DFT results

V_O defect in the interface region of SiO$_2$ on Si(001), interface 2, depth 3.1 Å into a-SiO$_2$, 2 silicon neighbors | HISS (remark: one site in one model; one charge is only metastable; the carrier is trapped on other atoms nearby; its rebonding leaves an atom further out short of a bond; the defect moves or rebonds away from this site; the same calculation in HSE06 missed its lab check) | (+1/0) charge transition level above the Si VBM -1.02 eV
O vacancy near the interface of HfO2/SiO2 on Si(001) (model 2), a-SiO$_2$, 1.0 Å from interface 1 = upper Si(001) surface in contact with SiO$_2$ | hybrid DFT (HSE06) (remark: one site in one model; a metastable level; this method missed its lab check) | (+2/+1) charge transition level above the Si VBM 0.22 eV